DFT results

inverse perovskite La3InN was studied in r²SCAN, where its phonon-limited resistivity at 300 K equals 40.0 μΩ cm.

IrSn2 in No. 225 was studied in r²SCAN, where its phonon-limited resistivity at 300 K equals 15.0 μΩ cm.

Within r²SCAN, TiW3 in No. 71 is found to have a phonon-limited resistivity at 300 K of 12.0 μΩ cm.

Within GGA-PBEsol, DyRu4B4 in No. 142 is found to have a phonon-limited resistivity at 300 K of 150.0 μΩ cm.

Within r²SCAN, 4H-Au in P63/mmc is found to have a phonon-limited resistivity at 300 K of 3.2 μΩ cm. As measured, Au (Fm-3m) has a resistivity of 2.19 μΩ cm (annealed).

Cu3AsSe4 in No. 215 was studied in r²SCAN, where its phonon-limited resistivity at 300 K equals 47.0 μΩ cm.

Within r²SCAN, TbPdSn in No. 62 is found to have a phonon-limited resistivity at 300 K of 41.0 μΩ cm.

Within r²SCAN, LaAuIn in No. 189 is found to have a phonon-limited resistivity at 300 K of 46.0 μΩ cm.

La2GaP in No. 63 was studied in r²SCAN, where its phonon-limited resistivity at 300 K equals 89.0 μΩ cm.

Within r²SCAN, BaPtP in No. 198 is found to have a phonon-limited resistivity at 300 K of 140.0 μΩ cm.

Within r²SCAN, HfAl4C4 in No. 164 is found to have a phonon-limited resistivity at 300 K of 110.0 μΩ cm.

Within r²SCAN, LuGa2 in No. 74 is found to have a phonon-limited resistivity at 300 K of 25.0 μΩ cm.